Calculations on ordered Sn0.5Ge0.5S in P21/m with rev-vdW-DF2 yield a theoretical electronic band gap of 0.79 eV.